DFT results

BaSrUNiO6 (space group F-43m) was studied in PBEsol+U (remark: doubtful: the cell and its end members may not have kept one structure), where its excess enthalpy over a mechanical mixture of Fm-3m Ba₂UNiO₆ and Fm-3m Sr₂UNiO₆ equals 3.891 meV atom⁻¹.